PBEsol predicts that NaAlSiSe4 (space group I-4) has a heat of formation of -0.75 eV per atom.
AM05 predicts that CaCuTiH6 (space group F-43m) (remark: doubtful: it includes the strain energy of another functional's geometry) has a heat of formation of 0.03 eV per atom.
PET-OMAD-S (machine-learned potential) predicts that Al4N2AsSb (space group Pmm2) has a lowest zone-center optical phonon frequency (negative if imaginary) of 47.17 1/cm.
MACE-MPA-0 (machine-learned potential) gives W3VSi8 (space group Cmmm) a Voigt–Reuss–Hill shear modulus of 173.9 GPa, a Young's modulus (Voigt–Reuss–Hill average) of 429.9 GPa, a VRH Poisson's ratio of 0.236, a longitudinal sound speed in the polycrystalline material of 7.667 km/s, a vt (polycrystal) of 4.507 km/s and an elastic Debye temperature θD of 626.6 K.
PBEsol gives Y2Pt2In (space group P4/mbm) (+3% equibiaxial strain in (001), other strain components zero) a strain energy Es of 27.05 meV/atom and an average in-plane stress (σxx + σyy)/2 (tensile > 0) of 6.396 GPa.
r2SCAN+D3(BJ) gives C8H7ClO2Ru (space group P-1) a lattice parameter along the a axis of 6.751 angstrom, a b lattice parameter of 7.574 angstrom, a unit cell dimension c of 9.407 angstrom, a density of 2.059 g/cc, a mean nearest-neighbour distance of 1.225 angstrom and a minimum first-shell distance around Ru of 1.858 angstrom.
vdW-DF predicts that zinc hexafluorotitanate (ZnTiF6) (space group Fm-3m) has an atomic volume of 15.7 Å³/atom.
r2SCAN gives MgTaPt6 (space group P4/mmm) a heat of formation of -0.77 eV per atom.